First-principles data

Ca$_2$MoFeSi$_2$ [P-4m2, no. 115], 3 GPa by GGA-PBE -> net spin moment 0.4 μB/atom
FeNiP2S6 [C2] by HSE -> net spin moment 0.2 μB/atom
MnFeNi [I4mm, no. 107], uniaxial ε_[001] = +2.25%, ε$_⊥$ = 0 by GGA-PBE (remark: not the ground state) -> net spin moment 1.3 μB/atom
H$_4$CoO$_2$BrCl [Cm, no. 8] by HSE -> net spin moment 0.3 μB/atom
W2Mn3Si [P63/mmc], -1.2% uniaxial strain along [0001] by AM05 -> net spin moment 0.6 μB/atom
CoPt2NiAl4 [I4mm], +2% biaxial strain in the (001) plane by LDA -> net spin moment 0.0 μB/atom
CuGe2SnO5 [P3m1], +1.5% biaxial strain in the (0001) plane by LDA -> net spin moment 0.0 μB/atom
MnFeAs [P-62m, no. 189], under biaxial strain of +3% in the (10-10) plane, other dimensions fixed by GGA-PBE -> net spin moment 1.5 μB/atom
Fe$_5$Co$_4$Pd [P4/mmm, no. 123] by GGA-PBEsol -> net spin moment 2.1 μB/atom
Li$_4$MoFe$_3$P$_4$ [Amm2, no. 38], biaxially strained by -3% in the (100) plane by GGA-PBE -> net spin moment 0.2 μB/atom
Sc$_2$NiFeO$_6$ [R3, no. 146] by RPBE -> net spin moment 0.2 μB/atom
EuS [Fm-3m] by GGA-PBEsol -> net spin moment 3.5 μB/atom; vs experiment: saturation moment per atom = 3.44 μB (NaCl type, 0 K)